Calculated properties

When an O atom (neighbours Ga at 1.86 Å (which has 5 O), Ga at 2.01 Å (5 O), In at 2.11 Å (5 O); H at 2.21 Å; 2.21 Å from the defect) at an O vacancy holding one H (charge -1; as H on metal; the missing O was bonded to 1 In, 1 Ga and 1 Zn; nearest metals In at 1.5 Å, Ga at 1.6 Å, Ga at 2.6 Å, Ga at 3.5 Å and Ga at 3.6 Å) in InGaZnO4 in the amorphous phase is calculated with LAK on r2SCAN geometries (remark: such values missed their lab check; a learned potential made the glass; the structure isn't a minimum in HSE06; metals trap two of the electrons, and in HSE06 such forms are almost never as stable as charge +1; the sign means little, as η is near 1), the ¹⁷O NMR quadrupolar coupling parameter C_Q is -2.73 MHz and the quadrupolar asymmetry parameter ηQ is 0.94.